C23H30O9 in P1 / r2SCAN+rVV10 / average Bader charge of C 0.38 e / average Bader charge of H 0.06 e / average Bader charge of O -1.16 e